Simulation summary

r²SCAN+rVV10 run on r-BN, two-dimensional structure, 1L (remark: doubtful: it includes the strain energy of another functional's geometry) finished: enthalpy of formation = -1.4 eV/atom